Computed values

formula; symmetry; system; functional; remark; result
ZrTiPt2Si4; Pm; -; r2SCAN; -; average DOS within approximately ±0.4 eV of the Fermi level 0.423 states/eV per atom
CaZn₂Sb₂; P3̄m1; Al(Zn) defect, 1 in 12; PBEsol; doubtful; average DOS within approximately ±0.4 eV of the Fermi level 0.135 states/eV per atom
Ru2NiPt3Al6; Cm; -; WC; -; average DOS within approximately ±0.4 eV of the Fermi level 0.375 states/eV per atom
Nb2TiVO8; Cm; -; PBEsol; -; "average DOS within approximately ±0.4 eV of the Fermi level 0.412 states/eV per atom; DOS spin polarization near E_F 52.50 %; largest single-site spin moment (m_max) 1.740 μ_B"
CaPbSn₂; P2/m; neutral V(Sn) defect (site 3 of 4), 24-atom cell; PBE; -; average DOS within approximately ±0.4 eV of the Fermi level 0.505 states/eV per atom
rock-salt InN; Fm-3m; neutral B interstitial, 32-atom cell; PBE; doubtful; average DOS within approximately ±0.4 eV of the Fermi level 0.076 states/eV per atom
NaLiFe₂As₂; P4mm; -; revTPSS; -; average DOS within approximately ±0.4 eV of the Fermi level 0.599 states/eV per atom
PtPdSi; C2/m; -; PBE; -; average DOS within approximately ±0.4 eV of the Fermi level 0.335 states/eV per atom
CaMgHf2P4; P4/mmm; -; r2SCAN+D3(BJ); doubtful; average DOS within approximately ±0.4 eV of the Fermi level 0.231 states/eV per atom
TaMoCN; R3m; -; PBE; -; average DOS within approximately ±0.4 eV of the Fermi level 0.364 states/eV per atom
AgIr; P4/mmm; -; PBE; -; "average DOS within approximately ±0.4 eV of the Fermi level 1.333 states/eV per atom; DOS spin polarization near E_F -6.56 %"
TaWS4; P-6m2; V substituting for Ta, 1 in 4; LDA; -; "average DOS within approximately ±0.4 eV of the Fermi level 0.349 states/eV per atom; net magnetic moment of the simulation cell (spin only) 0.001 μ_B; largest single-site spin moment (m_max) 0.001 μ_B"
elemental selenium; Pm3̄m; -; LDA (VWN); -; average DOS within approximately ±0.4 eV of the Fermi level 0.508 states/eV per atom
Sc₃B₅As₈; Pm; -; PBE; -; average DOS within approximately ±0.4 eV of the Fermi level 0.271 states/eV per atom
Sr₂ZrNbO₆; P4/m; -; PBE; -; average DOS within approximately ±0.4 eV of the Fermi level 0.229 states/eV per atom
ZrNb₂TaSi₈; C222; neutral V(Nb) defect, 36-atom cell; rev-vdW-DF2; -; average DOS within approximately ±0.4 eV of the Fermi level 0.302 states/eV per atom
MgAu₂Al; P6₃/mmc; Ga(Al) defect, 1 in 8; PBE; -; average DOS within approximately ±0.4 eV of the Fermi level 0.227 states/eV per atom
HfZr₂N₃; Immm; C(N) defect (site 1 of 2), 16.7% C; revPBE; doubtful: the k-mesh, or the interpolation on it, may be too coarse; average DOS within approximately ±0.4 eV of the Fermi level 0.280 states/eV per atom
CoAl₂; P3̄m1; Ga(Al) defect, 12.5% Ga; LDA; -; "average DOS within approximately ±0.4 eV of the Fermi level 0.694 states/eV per atom; DOS spin polarization near E_F -5.24 %; net magnetic moment of the simulation cell (spin only) 0.813 μ_B; largest single-site spin moment (m_max) 0.229 μ_B"
NbMoAl₁₀; P312; In(Al) defect (site 4 of 5), 1 in 30; PBE; doubtful; average DOS within approximately ±0.4 eV of the Fermi level 0.321 states/eV per atom
TiMoS₄; P6̄m2; P(S) defect (next to 3 Mo), 1 in 16; LDA; -; average DOS within approximately ±0.4 eV of the Fermi level 0.358 states/eV per atom
(010)-oriented orthorhombic nickel monogermanide surface; -; 7.0 Å film; LDA; -; average DOS within approximately ±0.4 eV of the Fermi level 0.501 states/eV per atom
SnGe5Si2; P3m1; -; PBEsol; -; average DOS within approximately ±0.4 eV of the Fermi level 0.088 states/eV per atom
copper(I) gallium oxide; -; F(O) defect (site 3 of 4) in a sheet, 25% F; LDA; -; average DOS within approximately ±0.4 eV of the Fermi level 0.275 states/eV per atom